Calculated properties

Calculations on ScNiGa₂ (Cmcm) with DFT-r2SCAN yield an elastic constant C44 of 83.1 GPa, an elastic constant C55 of 111 GPa and an elastic constant C66 of 52.9 GPa. Calculations on AgScS₂ (C2/m) with DFT-r2SCAN yield an elastic constant C46 of 0.6 GPa. Calculations on Mn(O2)F4 (P-1) with r2SCAN+rVV10 yield an elastic constant C44 of 9.2 GPa, an elastic constant C55 of 6.5 GPa, an elastic constant C66 of 12.8 GPa, an elastic constant C14 of 7.8 GPa, an elastic constant C15 of 3.6 GPa and an elastic constant C16 of 1.0 GPa. Calculations on ScMgCo (Cmcm) with DFT-r2SCAN yield an elastic constant C44 of 56.2 GPa, an elastic constant C55 of 54.8 GPa and an elastic constant C66 of 41.1 GPa. Calculations on Rb₃FeO₃ (C2/m) with r2SCAN+U yield an elastic constant C46 of 6.5 GPa. Calculations on Sc7Ga3N2 (Cmmm) with DFT-r2SCAN yield an elastic constant C11 of 221 GPa, an elastic constant C12 of 47.9 GPa, an elastic constant C13 of 49.2 GPa, an elastic constant C22 of 168 GPa, an elastic constant C23 of 51.2 GPa and an elastic constant C33 of 242 GPa. Calculations on Rb2Sb4S7 (P-1) with r2SCAN+rVV10 yield an elastic constant C45 of -1.2 GPa, an elastic constant C46 of 3.5 GPa and an elastic constant C56 of 0.1 GPa. With DFT-r2SCAN, we obtain for Hf2Ni2Zn3 (C2/m) an elastic constant C44 of 103 GPa, an elastic constant C55 of 71.4 GPa, an elastic constant C66 of 57.3 GPa, an elastic constant C15 of -10.0 GPa, an elastic constant C25 of -3.8 GPa and an elastic constant C35 of 20.8 GPa. With DFT-r2SCAN, we obtain for Ti₃Mn₂Ag (P4/mmm) an elastic constant C11 of 307 GPa, an elastic constant C12 of 78.5 GPa, an elastic constant C13 of 106 GPa, an elastic constant C33 of 189 GPa, an elastic constant C44 of 45.7 GPa and an elastic constant C66 of 48.3 GPa. With DFT-r2SCAN, we obtain for CaCu2ZnSi (Imm2) an elastic constant C44 of 35.9 GPa, an elastic constant C55 of 30.2 GPa and an elastic constant C66 of 22.0 GPa. Calculations on Sc4PdZn2Al (R-3m) with DFT-r2SCAN yield an elastic constant C11 of 161 GPa, an elastic constant C12 of 63.1 GPa, an elastic constant C13 of 43.9 GPa, an elastic constant C33 of 186 GPa, an elastic constant C44 of 43.2 GPa and an elastic constant C14 of -20.3 GPa. Calculations on ZrRh₂ (Pnma) with DFT-r2SCAN yield an elastic constant C44 of 54.9 GPa, an elastic constant C55 of 50.2 GPa and an elastic constant C66 of 58.5 GPa. Calculations on LiThF₅ (I4₁/a) with DFT-r2SCAN yield an elastic constant C11 of 119 GPa, an elastic constant C12 of 63.8 GPa, an elastic constant C13 of 64.3 GPa, an elastic constant C33 of 119 GPa, an elastic constant C44 of 50.1 GPa and an elastic constant C66 of 53.8 GPa. Calculations on Ca₇Sb₃O₂ (I4/mmm) with DFT-r2SCAN yield an elastic constant C11 of 103 GPa, an elastic constant C12 of 34.4 GPa, an elastic constant C13 of 39.3 GPa, an elastic constant C33 of 64.2 GPa, an elastic constant C44 of 35.8 GPa and an elastic constant C66 of 45.9 GPa. Calculations on Sc₄Ru₂Cu (R3̄m) with DFT-r2SCAN yield an elastic constant C11 of 150 GPa, an elastic constant C12 of 83.6 GPa, an elastic constant C13 of 91.8 GPa, an elastic constant C33 of 136 GPa, an elastic constant C44 of 43.4 GPa and an elastic constant C14 of 12.7 GPa. With r2SCAN+rVV10, we obtain for BaCuScSe₃ (P2₁/m) an elastic constant C46 of -1.8 GPa. With DFT-r2SCAN, we obtain for TmNi₄As₂ (P4₂/mnm) an elastic constant C11 of 226 GPa, an elastic constant C12 of 125 GPa, an elastic constant C13 of 131 GPa, an elastic constant C33 of 268 GPa, an elastic constant C44 of 80.5 GPa and an elastic constant C66 of 80.3 GPa. With DFT-r2SCAN, we obtain for La₃MgAlS₇ (P6₃) an elastic constant C11 of 110 GPa, an elastic constant C12 of 35.6 GPa, an elastic constant C13 of 45.9 GPa, an elastic constant C33 of 67.1 GPa and an elastic constant C44 of 37.0 GPa. Calculations on Sr₄LaO(BO₃)₃ (Cm) with DFT-r2SCAN yield an elastic constant C44 of 20.6 GPa, an elastic constant C55 of 36.3 GPa, an elastic constant C66 of 42.0 GPa, an elastic constant C15 of 1.7 GPa, an elastic constant C25 of 1.5 GPa and an elastic constant C35 of 4.6 GPa. With r2SCAN+rVV10, we obtain for MgAl2Te2Se2 (P1) an elastic constant C11 of 50.1 GPa, an elastic constant C12 of 22.7 GPa, an elastic constant C13 of 31.4 GPa, an elastic constant C22 of 50.6 GPa, an elastic constant C23 of 30.5 GPa and an elastic constant C33 of 51.1 GPa. Calculations on Zn3Fe2O7 (Cmc21) with r2SCAN+U yield an elastic constant C44 of 64.8 GPa, an elastic constant C55 of 68.7 GPa and an elastic constant C66 of 73.7 GPa. With DFT-r2SCAN, we obtain for Pd₃Pt₂Cu (P4/mmm) an elastic constant C11 of 316 GPa, an elastic constant C12 of 134 GPa, an elastic constant C13 of 183 GPa, an elastic constant C33 of 239 GPa, an elastic constant C44 of 86.0 GPa and an elastic constant C66 of 41.4 GPa. With DFT-r2SCAN, we obtain for BaFe₂S₃ (Pm) an elastic constant C11 of 53.1 GPa, an elastic constant C12 of 27.7 GPa, an elastic constant C13 of 25.9 GPa, an elastic constant C22 of 105 GPa, an elastic constant C23 of 30.1 GPa and an elastic constant C33 of 60.9 GPa. With DFT-r2SCAN, we obtain for Sr3La(CN2)2F5 (Cm) an elastic constant C46 of 0.5 GPa. With DFT-r2SCAN, we obtain for Y₅CuAu₄ (P4/mmm) an elastic constant C11 of 136 GPa, an elastic constant C12 of 67.0 GPa, an elastic constant C13 of 67.1 GPa, an elastic constant C33 of 137 GPa, an elastic constant C44 of 35.1 GPa and an elastic constant C66 of 35.2 GPa. With DFT-r2SCAN, we obtain for Sr₂Ag₂Al₃ (C2/m) an elastic constant C44 of 43.6 GPa, an elastic constant C55 of 25.2 GPa, an elastic constant C66 of 22.1 GPa, an elastic constant C15 of -5.5 GPa, an elastic constant C25 of 1.8 GPa and an elastic constant C35 of 16.0 GPa. Calculations on YSe3 (C2) with r2SCAN+rVV10 yield an elastic constant C11 of 58.7 GPa, an elastic constant C12 of 18.9 GPa, an elastic constant C13 of 20.0 GPa, an elastic constant C22 of 87.8 GPa, an elastic constant C23 of 16.1 GPa and an elastic constant C33 of 65.1 GPa. Calculations on La6Bi2ON (Fm-3m) with r2SCAN+rVV10 yield an elastic constant C11 of 139 GPa, an elastic constant C12 of 46.3 GPa and an elastic constant C44 of 33.8 GPa. Calculations on Hf3RhC (Cmcm) with DFT-r2SCAN yield an elastic constant C44 of 38.6 GPa, an elastic constant C55 of 86.3 GPa and an elastic constant C66 of 91.5 GPa. Calculations on Sc₄Sb₂AsTe (P2/m) with DFT-r2SCAN yield an elastic constant C11 of 133 GPa, an elastic constant C12 of 38.9 GPa, an elastic constant C13 of 51.8 GPa, an elastic constant C22 of 133 GPa, an elastic constant C23 of 51.2 GPa and an elastic constant C33 of 122 GPa. Calculations on Cr₄ZnGaC₂ (P6̄m2) with DFT-r2SCAN yield an elastic constant C11 of 260 GPa, an elastic constant C12 of 86.9 GPa, an elastic constant C13 of 66.5 GPa, an elastic constant C33 of 257 GPa and an elastic constant C44 of 81.3 GPa. Calculations on Y₃Ag₃Bi₄ (I4̄3d) with r2SCAN+rVV10 yield an elastic constant C11 of 113 GPa, an elastic constant C12 of 49.7 GPa and an elastic constant C44 of 37.0 GPa.